{"compound": "(0 1 0) CoBrF surface", "space_group": "Pmn21, no. 31", "method": "r²SCAN+rVV10", "VBM depth below vacuum [eV]": 6.43}
{"compound": "Mn7SiO16", "space_group": "Cmmm, no. 65", "method": "r²SCAN+U", "formation energy per atom [eV per atom]": -1.97}